Simulation summary

At the HSE06 hybrid DFT level, a near-interface Ge dangling bond with three O back-bonds at GeO2/Ge(001) (3.7 Å into the amorphous GeO2 from interface 2, total charge 0, reaction: Ge-H + NH3 → Ge-NH2 + H2) (remark: one path at one site in one model; the bonds that change differ from those named; the products have a lower arrangement; not checked against measurements) shows an energy of the final state with respect to the neutral passivated site alone and a free NH3 molecule of 0.65 eV.